First-principles data

In3GaAl3P7 (No. 160); PET-MAD-S 1.6 (machine-learned potential); G_VRH 38.70 GPa; Hill-averaged Young's modulus 98.59 GPa; C11 130.5 GPa; C12 46.98 GPa; C13 37.75 GPa; C33 147.6 GPa
TlNbO4 (Pnc2); PBEsol; static relative permittivity 29.5
Cs5H4F (No. 12); PET-MAD-S 1.6 (machine-learned potential); wavenumber of the lowest-lying optical phonon at the Brillouin zone centre (negative if imaginary) 35.95 1/cm
CaAuO2 (No. 12); r2SCAN; mean Ca-site bond distance (CN = 6) 2.458 angstrom
Fe7Pt (No. 229), in the Fe7Ni lattice; r2SCAN; wavenumber of the lowest-lying optical phonon at the Brillouin zone centre (negative if imaginary) 143.3 1/cm
SrMgAgSi2 (No. 119); r2SCAN; volume 21.1 Å³ per atom
Ba2GeSe4 (Ama2), -2.4% biaxial strain in the (001) plane, other dimensions held; HISS; theoretical E_gap 3.00 eV
Na2ZrF6 (No. 162); r²SCAN+D3(BJ) (remark: doubtful); effective mass of electrons 6.12 m_e
Ir2RhZn (I-4m2); r2SCAN; basal-plane resistivity scaling figure of merit (ρ_0λ) 9.921 10⁻¹⁶ Ω m²; ρλ product along [001] 13.56 10⁻¹⁶ Ω m²
NbPdGa (No. 187); HSE06; wavenumber of the lowest-lying optical phonon at the Brillouin zone centre (negative if imaginary) 84.28 1/cm
Y2RuAl (No. 123); PBEsol; enthalpy of formation -0.38 eV/atom
MgCuGa (No. 107), in the MgPdGa lattice; r2SCAN; mean distance to the closest neighbouring atom 2.650 angstrom; mean Cu-site bond distance (CN = 14) 2.917 angstrom
InGa4P2As3 (No. 160), at 1 gigapascals; HSE06; volume 22.7 Å³ per atom
Zr2Al (I4/mcm); r2SCAN (remark: without LO-TO splitting); highest Γ-point phonon frequency 363 1/cm
IrAsTe (No. 29); PET-MAD-S 1.6 (machine-learned potential); wavenumber of the lowest-lying optical phonon at the Brillouin zone centre (negative if imaginary) 96.21 1/cm; Tr(κ_L)/3 at 300 K 17.90 W m⁻¹ K⁻¹; direction-averaged lattice contribution to the thermal conductivity at 300 K with every element isotopically pure 18.34 W m⁻¹ K⁻¹
Ti3NbC2N2 (P4mm); SCAN; theoretical E_gap 0.00 eV